Calculated properties

Within PW6B95-D3(BJ)//ωB97X-D3(BJ), the product-side complex on the gas-phase ligand-exchange pathway from IrF<sub>6</sub> + AlH<sub>3</sub> to IrHF<sub>5</sub> + AlH<sub>2</sub>F (spin quartet) (remark: not checked against measurements; a structure keeps a stray imaginary mode; strong spin-orbit coupling is left out) is found to have a ΔH(298 K) relative to separated reactants of -486.7 kJ mol⁻¹.

Within optB88-vdW//rev-vdW-DF2, an adlayer of CHC on Si-terminated TiSi<sub>2</sub>(111) in the C54 phase (lateral cell area: 1.36 nm²) (remark: not checked against measurements) is found to have an integral formation energy per adsorbate at 0.7 nm⁻², CH<sub>4</sub>(g)/H<sub>2</sub>(g) references of 2.93 eV and an integral formation energy per adsorbate at 2.9 nm⁻², CH<sub>4</sub>(g)/H<sub>2</sub>(g) references of 2.92 eV.

An O atom (bonded to 1 Ga and 3 Zn; 2.85 Å from the defect) at interstitial H (charge -1; as H on metal; nearest metals Zn at 1.6 Å, Ga at 2.4 Å, Zn at 2.8 Å, Zn at 2.9 Å and Zn at 3.0 Å) in a-InGaZnO (In:Ga:Zn = 1:3:6) was studied in DFT-r2SCAN (remark: not checked against measurements; a learned potential made the glass; usually not the lowest form at this charge; without the cell's charged background, about 0.2 eV higher per unit of positive charge; with the core hole its sign may differ), where its initial-state oxygen 1s core-electron binding energy minus its mean value in the film without defects equals 0.01 eV and its initial-state contribution to the O 1s binding energy shift, referenced to the same atom with no defect present equals -0.02 eV.

Within HSE06-D3(BJ)//r²SCAN+rVV10, the reaction [C4H11O3Si]* + Ru(tmm)(CO)3 → [C4H11O3Si]Ru(tmm)(CO)2* + CO (Ru(tmm)(CO)3 = tricarbonyl(trimethylenemethane)ruthenium) at a full inhibitor layer of butyltrihydroxysilane (bound by Si(nBu)(OH)3 → SiC4H11O3* + H*; 2.8 per nm²) on methylated amorphous SiO2 (a model of SiOCH), with 2.8 Si-CH3 and 1.4 OH per nm² (1.45 nm² cell) (remark: not checked against measurements; one patch of a glass that a learned potential made; the slab may have a lower form) is found to have a ΔE<sub>rxn</sub> (separated reactants → adsorbed products) of 0.81 eV and an energy of the separated products relative to the separated reactants of 0.97 eV.

The mean spectrum of 32 random O atoms in a-InZnO (In:Zn = 1:1) (1 eV-broadened spectrum of the pristine material, energy-calibrated to the exp. ZnO peak) was studied in r²SCAN with a full core hole (remark: not checked against measurements; a learned potential made the glass), where its O K-edge XAS peak cross-section (1st of 2 peaks) equals 0.89 Mb and its X-ray absorption cross-section σ at the 2nd of 2 O K-edge peaks equals 0.77 Mb.

gaseous NbCl5 (name: niobium pentachloride) was studied in ωB97M-V//ωB97X-D3(BJ) (remark: not checked against measurements), where its vertical ionization potential equals 11.31 eV, its AIE equals 10.20 eV, its electron affinity (vertical) equals 3.06 eV, its electron affinity E(optimized neutral) − E(optimized anion) equals 3.42 eV and its vertical detachment energy of the anion equals 3.63 eV.

Within r²SCAN-D4//ωB97X-D3(BJ), the electron-attachment-induced cleavage of vapor-phase MnOBr into neutral MnBr and the atomic oxygen anion (remark: not checked against measurements) is found to have a thermochemical threshold at 0 K of 2.76 eV.

(diethylamino)trimethylsilane adsorbed on bare (111) face of copper (slab cell with a surface area of 0.88 nm²) was studied in r²SCAN+rVV10, where its molecular adsorption energy, E(surface + molecule) − E(surface) − E(molecule) equals -0.90 eV.